* adsorbate-free Rh(111), band of the C-C stretch of CH bonded to two C and Ru (the higher in wavenumber of 2 such; 2 modes per cell) at the reacting site after the step RuCp2 → Ru(C5H5)* + C5H5*, 1.0 nm² supercell: r²SCAN+rVV10 (remark: not checked against measurements; the product may have lower forms) out-of-plane IR intensity per cell 0.2 km/mol
* amorphous InGaZnO4 with 6.9 OH/nm², band of the Si-H stretch of SiH3 bonded to O (the 2nd highest in wavenumber of 3 such; one mode per cell) at the reacting site before the step O-SiH3* + H2O → O-SiH2(OH)* + H2 (earlier: SiH3(NiPr2) binds at O-H and loses NiPr2 as HNiPr2), 1.2 nm² supercell: GGA-PBEsol (remark: not checked against measurements; one small patch, and a learned potential made the glass; rough, from few k-points) absolute IR intensity A per cell (E ∥ surface, both directions summed) 56 km/mol
* otherwise H-covered Si(110), band of the Si-H stretch of SiH bonded to three Si (one mode per cell) at the reacting site after the step Si2H6(g) → SiH3* + SiH3* (at two bonded surface atoms (bare Si and bare Ge)), 1.3 nm² cell: r²SCAN+rVV10 (remark: not checked against measurements; the product may have lower forms) out-of-plane IR intensity per cell 6.8 km/mol
* bare Ru(0001), band of the symmetric Ru-F stretch of F bonded to three Ru (3 modes per cell) at the reacting site after the step WF4* → WF3* + F* (earlier: WF6 dissociates at its bond to F, then the fragment gives F to the face), 1.0 nm² cell: r²SCAN+rVV10 (remark: not checked against measurements; the product may have lower forms) out-of-plane IR intensity per cell 16 km/mol
* p(2×2) asymmetric-dimer phase of bare Ge(100), band of the rock of CH3 bonded to N (mixed with the antisymmetric deformation of CH3 bonded to N; the highest in wavenumber of 3 such; 4 modes per cell) at the reacting site after the step Hf(NMe2)4 → Hf(NMe2)3* + NMe2*, 1.3 nm² supercell: GGA-PBEsol (remark: not checked against measurements; another conformer than in r2SCAN+rVV10; the product may have lower forms; rough, from few k-points) absolute IR intensity A per cell (E ∥ surface, both directions summed) 420 km/mol
* SiO2(101) (α-cristobalite, 4.9 single silanols/nm²), band of the rock of CH3 bonded to N (the highest in wavenumber of 3 such; 3 modes per cell) at the reacting site before the step O-Mo(NMe2)3* → O-MoH(NMe2)2* + MeN=CH2 (earlier: Mo(NMe2)4 binds at O-H and loses NMe2 as HNMe2), 1.6 nm² supercell: r²SCAN+rVV10 (remark: not checked against measurements) out-of-plane IR intensity per cell 3.5 km/mol
* NH2/NH-terminated β-Si3N4(0001) (6.0 NH2 nm⁻², 6.0 NH nm⁻²), band of the antisymmetric N-H stretch of weakly hydrogen-bonded NH2 bonded to Hf and Si (one mode per cell) at the reacting site before the step N-Hf(NH2)(NMe2)2* + NH3 → N-Hf(NH2)2(NMe2)* + HNMe2 (earlier: Hf(NMe2)4 binds at N-H and loses NMe2 as HNMe2, then NH3 replaces the grafted group's NMe2 with NH2, releasing HNMe2), 1.5 nm² supercell: r²SCAN+rVV10 (remark: not checked against measurements) out-of-plane IR intensity per cell 0.3 km/mol
* AlN(10-10), with one NH2 on each top Al and one H on each top N, band of the Al-N stretch of NH bonded to Al and Hf (mixed with the bend of NH bonded to Al and Hf; twist of NH2 bonded to Al and Hf; one mode per cell) at the reacting site before the step N-H* + N-Hf(NH2)3* → (N)2Hf(NH2)2* + NH3 (earlier: HfCl4 binds at N-H and loses Cl as HCl, then NH3 replaces the grafted group's Cl with NH2, releasing HCl (three times)), 0.9 nm² cell: r²SCAN+rVV10 (remark: not checked against measurements) out-of-plane IR intensity per cell 43 km/mol